First-principles data

rhombohedral In2Sc3N5 [R3m] (cell parameters taken from Ga2Sc3N5) was studied in r²SCAN, where its static dielectric constant κ equals 11.
D1a WNi4 (-1% axial strain in the [100] direction) was studied in optB88-vdW, where its near-Fermi-level density of states (DOS, window half-width ≈ 0.2 eV) equals 0.920 states/eV per atom.
Within LDA, HfZrPt2Ga4 [Amm2] (at 4 GPa) is found to have a near-Fermi-level density of states (DOS, window half-width ≈ 0.2 eV) of 0.379 states/eV per atom.
tetragonal FrRb2TaO4 [I-42m] (cell parameters taken from FrK2TaO4) was studied in LDA, where its computed bandgap equals 3.6 eV.
Within HSE06, KLa2FeO6 [R-3] is found to have a computed bandgap of 2.7 eV.
Within r²SCAN, trigonal Mg3HgS2Te2 [P3m1] is found to have a heat of formation of -1.0 eV/atom.
Within PBEsol, monoclinic Ag2In2Te3Se [C2] is found to have a S-wave velocity of the polycrystalline material of 1.551 km s⁻¹ and a Debye temperature (elastic) of 164.6 K.
VTa2W3 [P4/mmm] was studied in r²SCAN, where its near-Fermi-level density of states (DOS, window half-width ≈ 0.2 eV) equals 0.787 states/eV per atom, its ħω_p (directional average) equals 7.345 eV, its Drude ħω_p (ab-plane component) equals 7.628 eV, its Drude ħω_p (c-axis component) equals 6.744 eV, its bulk resistivity × MFP, directional mean equals 6.670 10⁻¹⁶ Ω m² and its basal-plane ρλ equals 6.133 10⁻¹⁶ Ω m².